Calculated properties

| compound | case | functional | remark | frozen-atom removal energy (to take neutral SiF far away with every atom frozen) [eV] |
|---|---|---|---|---|
| Si(100)-(2×1):F with one F per dimer Si atom | recoil ejection of SiF from the surface, COM kick to SiF along the outward normal, 3 Si-Si bonds to slab, group's Si at depth 1.51 Å from topmost atom, A_cell = 1.18 nm², T = 0 K | PBEsol on r²SCAN geometries | the same calculation in r2SCAN missed its lab check on differences between elements' cohesive energies | 6.13 |